DFT results

When SrCa2Te3 (Immm) is calculated with HSE03, the calculated band gap is 2.2 eV.

When a neutral oxygen vacancy (V_{O}) in plutonium(III) oxysulfide (P-3m1) (30-atom supercell) is calculated with DFT (r2SCAN), the net spin moment of the cell is 62 μB and the largest spin moment on one atom is 5.118 μB.

When a neutral Sn vacancy (next to 8 In and 4 Sn) in In4Sn5 (I4/mmm) (27-atom cell, In-rich) is calculated with PET-OMat-S (machine-learned potential), the formation energy is 0.3 eV.

When Fe6CoNi3 (P4mm) is calculated with WC, the density of states within about 0.4 eV of the Fermi level is 0.915 states/eV per atom, the spin polarisation near the Fermi level is -45.42 % and the largest spin moment on one atom is 2.639 μB.